DFT results

(100)-oriented MnFe2Ni3 surface (C2/m, no. 12), t_film = 11.1 Å
functional: MACE-MPA-0 (machine-learned potential)
surface energy: 2.57 J/m²

Mo4S5Se2Te, neutral Mo vacancy (next to 5 S and 1 Te) in a sheet, 36-atom cell
functional: SOGGA
remark: doubtful: the moment doesn't fit the electron count, so bands are partly filled on this k-mesh
calculated widest gap near the Fermi level: 0.484 eV
calculated gap between filled and empty levels: 0.000 eV

HfZr2Ti2N5 (Immm)
functional: r²SCAN
density of states within about 0.4 eV of the Fermi level: 0.402 states/eV per atom

Hf5TiC6 (P4/mmm, no. 123), point defect Y_Hf (site 3 of 3), 1-in-20 replacement
functional: r²SCAN
density of states within about 0.4 eV of the Fermi level: 0.141 states/eV per atom

In3Te4 (R-3m), Hf substituting for In (site 2 of 2), 1 in 12
functional: r2SCAN+rVV10
lattice constant a: 4.270 Å
lattice constant c: 41.31 Å
mean distance from the doped site to its 6 nearest neighbours: 2.926 Å
change in volume per atom: 0.177 %

Hf3N4 (R-3m), (11-20) surface, 6.8 Å film
functional: HSE
electron affinity: 2.07 eV

zirconium orthosilicate (I41/amd, no. 141), point defect Li_Zr, 1-in-6 replacement
functional: r²SCAN
net spin moment of the cell: 3 μB
largest spin moment on one atom: 0.299 μB

Mg3BN3 (P63/mmc), As substituting for Mg (4-fold site), 1 in 18
functional: r²SCAN
lattice constant a: 3.601 Å
lattice constant c: 15.75 Å
mean distance from the doped site to its 4 nearest neighbours: 2.366 Å
change in volume per atom: 2.104 %

GaAl3P2As2 (Cmm2), neutral P vacancy, 32-atom cell, from the pure elements
functional: HSE
remark: doubtful: it includes the strain energy of another functional's geometry
defect formation energy: 4.54 eV

NbMoSSe3 (Pmm2, no. 25), neutral point defect Se_S, 24 atoms/cell
functional: GFN1-xTB (tight binding)
density of states within about 0.4 eV of the Fermi level: 0.603 states/eV per atom

(110)-oriented Fe2Al surface (I41/amd, no. 141), t_film = 3.8 Å
functional: GGA-PBEsol
net moment: 1.48 μB per atom

(010)-oriented In2SnMoO8 surface (Cmmm, no. 65), t_film = 10.4 Å
functional: SCAN+rVV10
ionization potential: 7.26 eV